Computed values

[rVV10] HfZrPtSe6 (P3m1, no. 156), (0001)-plane biaxial strain: -0.5%: min. optical phonon freq. at Γ (imag. as negative) = 20.40 cm^-1
[PET-OMat-S (machine-learned potential)] beta-molybdenum monoboride, (010)-plane biaxial strain: +0.5%: min. optical phonon freq. at Γ (imag. as negative) = 204.0 cm^-1
[r2SCAN] SrMg2Sb2 (I4/mmm, no. 139): median energy of optical transitions = 3.454 eV
[r2SCAN] Zn3SSe2 (Cc): average electronic part of the relative permittivity = 6.080, polarization-averaged long-wavelength refractive index = 2.466
[PBEsol] In4PAsSb2 (R3m), at 1 GPa: mean atomic volume = 30.0 Å3/atom
[PBEsol] SnPb5Te6 (P-31m, no. 162): bulk modulus B0 = 43 GPa
[PBEsol] Y2CuZnP2O2 (P-4m2, no. 115): elastic stiffness constant C33 = 103.8 GPa, elastic stiffness constant C44 = 35.23 GPa, VRH Poisson's ratio = 0.292, aggregate compressional wave velocity VP = 5.267 km/s, vt (polycrystal) = 2.854 km/s, Debye temperature ΘD from the average sound velocity = 381.5 K
[r2SCAN] PdAg2Br6 (P-31m): crystal density = 5.743 g/cm³, mean nearest-neighbour distance = 2.593 angstrom, length of lattice vector a = 6.606 angstrom, c lattice constant = 6.132 angstrom, average first-shell bond length around the Br site = 2.538 angstrom